At the r2SCAN+rVV10 level, the reaction Ta(NMe2)5 → Ta(NMe2)4* + NMe2* (Ta(NMe2)5 = pentakis(dimethylamido)tantalum) at a full inhibitor layer of aniline (bound by aniline → C6H6N* + ½ H2; 2.7 per nm²) on bare W(110) (1.48 nm² cell) (remark: not checked against measurements) shows an energy of the transition state with respect to the separated reactants of 1.78 eV, a transition-state energy relative to the adsorbed state of 2.81 eV and an inhibitor-induced shift in transition-state energy (inhibited minus uninhibited surface, each at its best site) of 4.33 eV.
At the r2SCAN+rVV10 level, the reaction O-[C3H9Si]* + Hf(NO3)4 → O-Hf(NO3)3* + [C3H9Si]NO3 at a full inhibitor layer of (dimethylamino)trimethylsilane (bound by SiMe3(NMe2) + H* → SiC3H9* + C2H7N; 2.5 per nm²) on a-HfO₂ slab with 6.7 surface OH per nm² (1.19 nm² periodic slab model) (remark: not checked against measurements; one patch of a glass that a learned potential made) shows an energy of the transition state with respect to the separated reactants of 1.19 eV, a transition-state energy relative to the adsorbed state of 1.87 eV, a reaction energy with the products still adsorbed, referenced to the separated reactants of -0.12 eV and an energy of the separated products relative to the separated reactants of -0.70 eV.